Computed values

Cu5Au6Si (Immm); r2SCAN meta-GGA; bare intraband plasma frequency ħω_p 6.92 eV; smallest principal Drude plasma energy ħω_p 6.48 eV; plasmonic figure of merit −ε′/ε″ at 633 nm 1.7; absorptance averaged over the solar spectrum in the opaque limit 23 %; luminous transmittance T_lum for a 10 nm thin film 42 %; energy width ΔE of the hyperbolic window 0.00 eV